Computed values

Q: What does B3LYP give for Cu₁₆Al₁₆GeTe₁₅S₁₆ (P1, triclinic)?
A: The theoretical band gap is 1.6 eV.

Task: estimate the HSE06 result for Sr₃Zn₃Te₂O₁₂ (Ia3̄d, cubic).
Answer: theoretical band gap 4.1 eV